Computed values

[DFT (r2SCAN)] Pr11Ni4In9 (Cmmm): formation energy = -0.56 eV/atom